{"compound": "monoclinic HfO2", "space_group": "P21/c", "system": "F on O's site next to Ti on Hf's site, charge -1, spin 1, on the O site with 3 Hf at a mean 2.08 Å, about C1 symmetry, nucleus: Hf with 7 O at 2.06 to 2.25 Å, 4.0 Å from the atom with the most spin", "method": "HSE06", "remark": "hardly checked against measurements for such a metal; the isotropic part lacks core polarization", "smallest-magnitude principal value of the ¹⁷⁷Hf hyperfine tensor [MHz]": 2.29, "principal component of A(¹⁷⁷Hf) with the second-largest magnitude [MHz]": 2.35, "largest-magnitude principal value of the ¹⁷⁷Hf hyperfine tensor [MHz]": 2.94}
{"compound": "ordered Hf0.5Zr0.5O2", "space_group": "Pc, no. 7", "system": "(Ta_Hf + O_i) complex, polar orthorhombic phase, Hf and Zr in alternate (001) planes, charge -2, spin 1/2, about C1 symmetry, nucleus: Hf with 8 O at 2.10 to 2.59 Å, 3.32 Å from the atom with the most spin", "method": "HSE06", "remark": "hardly checked against measurements for such a metal; the isotropic part lacks core polarization", "smallest-magnitude principal value of the ¹⁷⁷Hf hyperfine tensor [MHz]": -4.78, "principal component of A(¹⁷⁷Hf) with the second-largest magnitude [MHz]": -7.44, "largest-magnitude principal value of the ¹⁷⁷Hf hyperfine tensor [MHz]": -7.95}